Compound, Space group, Method, Result
Ag₂GeS₂Te, "Imm2, #44", "r²SCAN, harmonic", "lowest zone-centre optical mode frequency calculated with r2SCAN (negative if imaginary) 29 cm-1; ω_max(Γ) (r2SCAN, no LO-TO splitting) 393 cm-1; r2SCAN minimum phonon frequency ω_min over cell-doubling modes (< 0 if imaginary) 12 cm-1; most negative vibrational frequency with the r2SCAN meta-GGA (0 if all frequencies are real) 0 cm-1; maximum phonon energy ħω_max (r²SCAN) 413 cm-1; average phonon frequency ⟨ω⟩ calculated with r2SCAN 153 cm-1"
Bi₃CsSe₅, "Pnma, #62", r²SCAN+rVV10, total magnetic moment per atom 0.00 Bohr magnetons per atom